Simulation summary

Compound & System & Method & Remark & I$_{IR}$ per cell (in-plane, x + y) [km/mol] \\
\hline
Q³ α-cristobalite SiO$_{2}$(101) surface (4.9 SiOH nm⁻²) & band of the Si-O stretch of OH bonded to Hf and Si (one mode per cell) at the reacting site after the step O-HfCl(OH)2* + H2O → O-Hf(OH)3* + HCl (earlier: HfCl4 binds at O-H and loses Cl as HCl, then H2O replaces the grafted group's Cl with OH, releasing HCl (twice)), 1.6 nm² cell & GGA-PBEsol & not checked against measurements; the product may have lower forms; rough, from few k-points & 140 \\